Calculated properties

1. vacuum-separated ZrO₂ (100) slab containing 6 cation planes and constructed from the non-centrosymmetric orthorhombic structure (space group Pca2_1), polar axis c, 1×2 cell, bare, 1 Ta for Zr and 1 N for O per 51 Å² cell, dopants in the second cation layer: PBEsol on r2SCAN+rVV10 geometries (remark: not checked against measurements; the doped film is only metastable) dissolution energy of monoclinic TaON in the host, releasing monoclinic ZrO₂ 0.423 eV per Ta, Δ(E_vac,near − E_vac,far) on doping (faces near to and far from the dopants) -0.07 eV